According to LAK on r2SCAN geometries, an O atom (of a hydroxyl; neighbours Zn at 1.99 Å (which has 4 O), In at 2.20 Å (6 O), In at 2.27 Å (6 O); H at 1.023 Å; 1.02 Å from the defect) at interstitial H (charge -1; as a hydroxyl; nearest metals Zn at 2.0 Å, In at 2.4 Å, In at 2.7 Å, In at 2.7 Å and In at 3.0 Å) in non-crystalline In-Zn oxide of metal composition In:Zn = 1:1 (remark: such values missed their lab check; a learned potential made the glass; metals trap two of the electrons, and in HSE06 such forms are almost never as stable as charge +1; the sign means little, as η is near 1) has a quadrupole coupling C_Q of ¹⁷O of 3.42 MHz and a field-gradient asymmetry η of 0.97. According to HSE06 on r2SCAN geometries, an O atom (bonded to 2 In and 1 Zn; 2.63 Å from the defect) at interstitial H (charge +1; as a hydroxyl; nearest metals In at 2.6 Å, In at 2.6 Å, In at 2.7 Å, In at 2.8 Å and Zn at 3.5 Å) in In-Ga-Zn oxide (amorphous, 5:1:6 metal atomic ratio) (remark: such values missed their lab check; a learned potential made the glass; includes a lasting rearrangement of the glass; the sign means little, as η is near 1) has a quadrupole coupling C_Q of ¹⁷O of -5.43 MHz. At the TASK on r2SCAN geometries level, the 3C polytype of SiC (F-43m) with indium substituting for 3.7% of the silicon at a dopant density of 1.8×10²¹ cm⁻³ (without spin-orbit coupling, periodic arrangement of neutral dopant atoms, undoped bulk r2SCAN cell dimensions) (remark: not checked against measurements; its carriers are neither clearly free nor bound) shows a magnetic moment per dopant of 0.87 μB, a magnetic moment on In of 0.08 μB and a magnetic moment on In's neighbors of 0.30 μB. At the HSE06 ΔSCF level, a Si atom (bonded to 1 O at 1.61 Å, 1 N at 2.02 Å and 2 Si at 2.39 to 2.54 Å; 3.9 Å from the defect's centre; 0.5 Å into the amorphous Si4O5N2 from the interface) at a Si vacancy (charge 0; 1.8 Å into the Si from the interface) in a stack of Si$_{4}$O$_{5}$N$_{2}$ on (001)-oriented Si (remark: atoms' shifts narrowly missed their lab check; one small model of the interface; atoms move off their sites; the frozen core made Si's shifts 12% too large in test molecules) shows a core-level Si 2p binding-energy shift (relative to the same atom without the defect) of 0.63 eV. At the HSE06 ΔSCF on r2SCAN+rVV10 geometries level, an N atom (in C4H12N2Ti; bonded to 2 C and Ti, and to Ti of the surface) of the adsorbed product of the step O-H* + O-Ti(NMe2)3* → (O)2Ti(NMe2)2* + HNMe2 (earlier: Ti(NMe2)4 binds at O-H and loses NMe2 as HNMe2) on hydroxylated anatase TiO2(001), with 4.7 terminal OH per nm² (coverage 0.78 per nm²) (remark: not checked against measurements; the real surface's full reconstruction is left out; the product may have lower forms) shows a core-level N 1s binding-energy shift (relative to N bonded to 2 C and Ti in gaseous Ti(NMe2)4) of 0.91 eV. At the ωB97M-V//ωB97X-D3(BJ) level, gaseous COF2 (name: carbonyl fluoride) shows a change in the cation's energy on relaxing from the neutral's geometry of -0.66 eV. According to HISS, oxygen vacancy in amorphous Ga–Zn–O (Ga:Zn = 1:1) (averaged over samples, Fermi level at E$_{C}$, chemical potential from ½O$_{2}$) (remark: a learned potential made the glass; not checked against measurements) has a formation energy at the most stable site (charge +2) of 4.00 eV and a formation energy at the most stable site (charge 0) of 3.26 eV. According to r2SCAN+rVV10//rev-vdW-DF2, the reaction Co(Me-amd)* → Co(CH3NC(CH3)NCH2)* + H* on Co(0001) (Me-amd: N,N'-dimethylacetamidinate) (remark: the same calculation in rev-vdW-DF2 missed its lab check) has an activation barrier from the adsorbed reactant of 0.57 eV. According to ωB97X-D3(BJ), the protolytic elimination of H$_{2}$ from RhH(CO)$_{4}$ + HI to form RhI(CO)$_{4}$ in the gas phase has a Rh-I distance (new bond in the first product) of 2.66 Å, a Rh-I Mayer bond order (new bond in the first product) of 0.89, a Hirshfeld charge on the Rh in the first product of 0.19 e, a H-H distance (new bond in the second product) of 0.76 Å and a H-H Mayer bond order (new bond in the second product) of 1.00. At the scalar-relativistic ωB97M-V level, a pair of neutral Zn and Ga atoms in vacuum (pair energy minus the sum of the isolated-atom energies, lowest state found) (remark: not checked against measurements) shows an interaction energy (0.6 Å apart) of 809.4 eV, an interaction energy (0.7 Å apart) of 470.2 eV, an interaction energy (0.8 Å apart) of 282.4 eV, an interaction energy (0.9 Å apart) of 172.1 eV, an interaction energy (1 Å apart) of 102.6 eV and an interaction energy (1.1 Å apart) of 63.00 eV. At the r2SCAN+rVV10 with PBEsol's Born charges and ε∞ level, RP Sr$_{2}$TiO$_{4}$ ((001) film biaxially strained by +0.5%, I4/mmm structure, indexed on the parent RP cell with a ≤ b, single domain, clamped at constant strain, 0 K) (remark: this method missed its lab check) shows a mean static permittivity of 65.7, a static permittivity normal to the film of 18.4, a static permittivity along a of 89.3, a static permittivity along b of 89.3 and a static permittivity along c of 18.4. At the ωB97M(2)//PBE0-D3(BJ) level, the gas-phase reaction Co(iPr-amd)2 + NH3 → Co(NH2)(iPr-amd) + HiPr-amd (iPr-amd: N,N'-diisopropylacetamidinato) (remark: not checked against measurements; the saddle lies below the separated products; the reactants first form a complex; the barrier from the reactants' complex may be much higher) shows an activation enthalpy at 298 K (one step, from separated reactants) of -7.4 kJ/mol.